Simulation summary

ThRuP8 [No. 163], substitutional lanthanum on the thorium site (La(Th)) by the study of a defect (r2SCAN, against HSE06's band edges) => ΔHf of the defect at EF = E_VBM + Eg/2 in its most favorable growth limit 0.75 eV
CsK2P [No. 225], vacant potassium site (Va(K)) by the study of a defect (r2SCAN+rVV10, against HSE06's band edges) => ΔHf of the defect at EF = E_VBM + Eg/2 in its most favorable growth limit -0.51 eV